formula; space group; system; method; remark; lowest optical phonon at the zone centre (negative if imaginary) [cm⁻¹]
Ge3Si; C2/m, No. 12; +3% axial strain along [001] at fixed cross-section; DFT (LDA); -; 62.13
Te2Zr; P-3m1, No. 164; -; vdW-DF2; -; 70.32
beta-N4Si3; -; -1% [1-100] uniaxial strain; CHGNet 0.3.0 (machine-learned potential); -; 135.0
O4SnTe; Cmmm, No. 65; -; MACE-MPA-0+D3(BJ) (machine-learned potential); -; -113.2
In2SeTe; -; sheet, +2% in-plane uniaxial strain perpendicular to the shortest lattice vector, other dimensions fixed; SevenNet-l3i5 (machine-learned potential); -; 26.69
Co2P; Fm-3m, No. 225; +0.75% (001) biaxial strain; DFT-PBEsol; -; 299.2
AlLu2O6Sc; P4/mmm, No. 123; -; SevenNet-0 (machine-learned potential); -; -262.1
O6SnSrTi2; P4mm, No. 99; -; MACE-MPA-0 (machine-learned potential); doubtful: it relaxed to a cell whose proportions differ from the given one's by over 8%; -56.63
As2Te3; C2/m, No. 12; -; r2SCAN+rVV10; -; 38.53
O3W; Pm-3m, No. 221; -4.5% [001] uniaxial strain; DFT-r2SCAN; doubtful; -378.9
AlAsLaP; P3m1, No. 156; -; DFT (LDA); -; 27.43
CdHg3Se4; P-43m, No. 215; -; DFT-r2SCAN; -; 12.36
AsNi2P; P-6m2, No. 187; +3% (0001) biaxial strain; PET-OMAD-S (machine-learned potential); -; 102.7
O9TeW2; Cmmm, No. 65; -; PET-OMAD-S (machine-learned potential); -; -236.7
Cu2K2SeTe; P4mm, No. 99; -; DFT-PBEsol; -; -25.37
SnSe; -; sheet; DFT-r2SCAN; doubtful: it relaxed to a cell whose proportions differ from the given one's by over 8%; 51.09